Simulation summary

Formula  Symmetry  Functional  Remark  Ratio of the best direction's lattice thermal conductivity to the worst's at 300 K by the Boltzmann equation in HSE06  Lattice thermal conductivity in HSE06 at 300 K in the worst direction [W/(m K)]  Mean lattice thermal conductivity at 300 K by the Boltzmann equation in HSE06 [W/(m K)]
Lu₃Os₃Ga₈Sb  Pm3̄m, cubic  Boltzmann equation in the hybrid HSE06  without scattering by electrons; metallic, and in good metals electrons carry most of the heat; the lattice part leaves out scattering by electrons, so may be too high  1.00  2.71  2.71